First-principles data

I-42d CdSiAs2(101)/Pn-3m Cu2O(110) interface / r2SCAN+rVV10 / work of separation 1.06 J/m^2 / closest atomic contact across the interface 2.20 angstrom / dipole-induced potential shift at the interface 0.161 eV
Fm-3m Al(110) on Pnnm Bi2O2S(021) / r2SCAN+rVV10 with HSE06 band edges (remark: this method failed a lab check: a barrier's change between two metals on one substrate) / barrier height Φ_Bn -0.612 eV / barrier height Φ_Bp 1.95 eV
Cmc21 WP2(010) on Pm-3m LuPd(110) / r2SCAN+rVV10 / work of separation 2.24 J/m^2 / closest atomic contact across the interface 2.36 angstrom / ΔΦ (film relative to the substrate) 1.41 eV
Pnnm CuSe2(010)/I-42m Cu2ZnGeSe4(103) / r2SCAN+rVV10 with HSE06 band edges (remark: this method failed a lab check: a barrier's change between two metals on one substrate) / barrier height Φ_Bn 0.403 eV / barrier height Φ_Bp 0.392 eV
P212121 ZnO2H2(001)/F-43m CdTe(110) interface / r2SCAN+rVV10 / work of separation 0.660 J/m^2 / closest atomic contact across the interface 2.25 angstrom / dipole-induced potential shift at the interface 0.597 eV
Fm-3m Co2FeAl(111)/P63/mmc TlInS2(0001) interface / r2SCAN+rVV10 / closest atomic contact across the interface 2.36 angstrom / dipole-induced potential shift at the interface 0.831 eV
Imma Zn2SnO4(101) [spinel (111)]/P-3m1 CaO2H2(0001) interface / r2SCAN+rVV10 / work of separation 0.970 J/m^2 / closest atomic contact across the interface 1.67 angstrom / dipole-induced potential shift at the interface 3.15 eV
thortveitite-type dicalcium diarsenate / HSE / calculated direct band gap 5.71 eV / calculated band gap with SOC 5.71 eV
Fm-3m Al(111)/P-3m1 Ta2C(01-11) interface / r2SCAN+rVV10 / work of separation 3.02 J/m^2 / closest atomic contact across the interface 2.25 angstrom / ΔΦ (film relative to the substrate) -0.517 eV
Pm-3m FeCo(110) on P21/m TiS3(001) / r2SCAN+rVV10 with HSE06 band edges (remark: this method failed a lab check: a barrier's change between two metals on one substrate) / barrier height Φ_Bn 0.279 eV / barrier height Φ_Bp 0.807 eV
Pnma YAlO3(001) covered by F-43m ZnS(110) / r2SCAN+rVV10 with HSE06 band edges / valence band step from the substrate to the film 1.79 eV / conduction band step from the substrate to the film -2.16 eV
Bi3CuZr5 (21-30) surface (space group P63/mcm, No. 193) / r2SCAN+rVV10 / surface energy σ 1.4 J/m^2